formula; space group; case; theory; remark; result
Pb3SnSeTe2S; Pmm2; -1.6% biaxial strain in the (001) plane; HSE06 hybrid DFT; doubtful: the cell may not be fully relaxed; energy relative to the unstrained structure 4.545 meV/atom
GaBN2; P-4m2; -1% uniaxial strain along [110]; PET-MAD-S 1.6+D3(BJ) (machine-learned potential); -; "energy relative to the unstrained structure 0.848 meV/atom; σ (uniaxial, tension positive) -3.215 GPa"
NaLa2TaO6; P21/c; -1.5% biaxial strain in the (001) plane, other dimensions held; PET-OMAD-S (machine-learned potential); -; "energy relative to the unstrained structure 4.695 meV/atom; average in-plane stress (σ_xx + σ_yy)/2 (tensile > 0) -3.731 GPa"
Mn2CoAl; F-43m; -0.75% biaxial strain in the (110) plane; MACE-MPA-0 (machine-learned potential); -; "energy relative to the unstrained structure 1.202 meV/atom; average in-plane stress (σ_xx + σ_yy)/2 (tensile > 0) -2.253 GPa"
Ni4Ru3Al; Pmmm; -1.5% biaxial strain in the (001) plane; PET-OMAD-S (machine-learned potential); -; "energy relative to the unstrained structure 5.983 meV/atom; average in-plane stress (σ_xx + σ_yy)/2 (tensile > 0) -5.542 GPa"
NiAg8; I4/mmm; +6.75% shear strain between [001] and [100]; PET-OMat-S (machine-learned potential); -; "energy relative to the unstrained structure 9.687 meV/atom; shear stress τ 2.769 GPa"
PtAuAg10; Cm; +0.8% uniaxial strain along [010]; PET-MAD-S 1.6 (machine-learned potential); -; "energy relative to the unstrained structure 0.404 meV/atom; σ (uniaxial, tension positive) 0.936 GPa"
RuRh8; I4/mmm; -1% biaxial strain in the (001) plane; PET-OMAD-S (machine-learned potential); -; "energy relative to the unstrained structure 4.372 meV/atom; average in-plane stress (σ_xx + σ_yy)/2 (tensile > 0) -5.320 GPa"
Ru2AgCu4; R3m; +0.75% biaxial strain in the (0001) plane; PET-OMAD-S (machine-learned potential); -; "energy relative to the unstrained structure 1.736 meV/atom; average in-plane stress (σ_xx + σ_yy)/2 (tensile > 0) 2.822 GPa"
CuF3; C2/m; +1.5% shear strain between [010] and [001]; MACE-MPA-0+D3(BJ) (machine-learned potential); -; "energy relative to the unstrained structure 0.087 meV/atom; shear stress τ 0.145 GPa"
TiV2NiSi2; R-3m; -3% biaxial strain in the (0001) plane; GGA-PBEsol; -; "energy relative to the unstrained structure 13.07 meV/atom; average in-plane stress (σ_xx + σ_yy)/2 (tensile > 0) -3.916 GPa"
cinnabar CdTe; P3121; +1.2% shear strain between [11-20] and [0001]; Stillinger-Weber (force field); -; "energy relative to the unstrained structure 0.048 meV/atom; shear stress τ 0.039 GPa"
Bi8Te3; R-3m; -1.5% biaxial strain in the (0001) plane; r2SCAN meta-GGA; -; "energy relative to the unstrained structure 3.258 meV/atom; average in-plane stress (σ_xx + σ_yy)/2 (tensile > 0) -0.959 GPa"
open-framework Si (Si24); -; +3.38% shear strain between [010] and [100]; N12; -; "energy relative to the unstrained structure 3.668 meV/atom; shear stress τ 1.683 GPa"
InSH; Pm; -2% uniaxial strain along [001]; r2SCAN+D3(BJ); -; "energy relative to the unstrained structure 1.809 meV/atom; σ (uniaxial, tension positive) -1.218 GPa"
Be5Fe; F-43m; -1.5% uniaxial strain along [001]; GGA-PBEsol; -; "energy relative to the unstrained structure 1.437 meV/atom; σ (uniaxial, tension positive) -3.767 GPa"
davemaoite (CaSiO3); Pm-3m; -3% uniaxial strain along [001]; PET-OMat-S (machine-learned potential); -; "energy relative to the unstrained structure 7.205 meV/atom; σ (uniaxial, tension positive) -8.407 GPa"
Hf2CN4; P-3m1; +3% biaxial strain in the (0001) plane, other dimensions held; HSE06 hybrid DFT; doubtful; energy relative to the unstrained structure 25.56 meV/atom
LuCuO3; Pbcm; +1.5% shear strain between [010] and [001]; MACE-MPA-0 (machine-learned potential); -; "energy relative to the unstrained structure 0.472 meV/atom; shear stress τ 0.848 GPa"
cubic antiperovskite Ba3SnO; -; -1.5% biaxial strain in the (001) plane; WC; -; "energy relative to the unstrained structure 4.317 meV/atom; average in-plane stress (σ_xx + σ_yy)/2 (tensile > 0) -1.516 GPa"
Sc5GaN6; C2/m; +3% biaxial strain in the (001) plane, other dimensions held; PET-MAD-S 1.6 (machine-learned potential); -; "energy relative to the unstrained structure 29.40 meV/atom; average in-plane stress (σ_xx + σ_yy)/2 (tensile > 0) 13.41 GPa"
ScTa6Nb2; P-3m1; -1% uniaxial strain along [11-20]; PET-OMat-S (machine-learned potential); -; "energy relative to the unstrained structure 0.606 meV/atom; σ (uniaxial, tension positive) -1.035 GPa"
NbCo4Pt; F-43m; +1.5% biaxial strain in the (001) plane; GGA-PBEsol; -; "energy relative to the unstrained structure 5.860 meV/atom; average in-plane stress (σ_xx + σ_yy)/2 (tensile > 0) 5.210 GPa"
MoAu5; P2/m; +1.6% biaxial strain in the (001) plane, other dimensions held; SevenNet-l3i5 (machine-learned potential); -; "energy relative to the unstrained structure 8.044 meV/atom; average in-plane stress (σ_xx + σ_yy)/2 (tensile > 0) 4.324 GPa"
Fe2Mn3Pt; P-3m1; -3.6% biaxial strain in the (0001) plane, other dimensions held; GGA-PBEsol; doubtful; energy relative to the unstrained structure 61.28 meV/atom
In3AuAl3Ge2; P-62m; +2.4% biaxial strain in the (10-10) plane, other dimensions held; r2SCAN meta-GGA; doubtful; energy relative to the unstrained structure 10.68 meV/atom
antiperovskite Ti3InN; -; -1.6% uniaxial strain along [001]; r2SCAN meta-GGA; -; "energy relative to the unstrained structure -1.482 meV/atom; σ (uniaxial, tension positive) 0.872 GPa"
CaMg5Se6; C2/m; +1.6% biaxial strain in the (100) plane; PET-MAD-S 1.6 (machine-learned potential); -; "energy relative to the unstrained structure 4.285 meV/atom; average in-plane stress (σ_xx + σ_yy)/2 (tensile > 0) 1.985 GPa"
pyrochlore Bi2Sn2O7; Fd-3m; +2% biaxial strain in the (110) plane, other dimensions held; PET-OMAD-S (machine-learned potential); -; "energy relative to the unstrained structure 11.81 meV/atom; average in-plane stress (σ_xx + σ_yy)/2 (tensile > 0) 6.600 GPa"
RhSb2; P21/c; -2.4% uniaxial strain along [100]; GGA-PBEsol; -; "energy relative to the unstrained structure 5.529 meV/atom; σ (uniaxial, tension positive) -3.417 GPa"
CdHg3Zn3Te7; R3m; +2.4% biaxial strain in the (0001) plane; r2SCAN meta-GGA; -; "energy relative to the unstrained structure 8.835 meV/atom; average in-plane stress (σ_xx + σ_yy)/2 (tensile > 0) 1.787 GPa"
AgInTeS; I212121; +2% uniaxial strain along [100], other dimensions held; GGA-PBEsol; -; "energy relative to the unstrained structure 1.916 meV/atom; σ (uniaxial, tension positive) 1.127 GPa"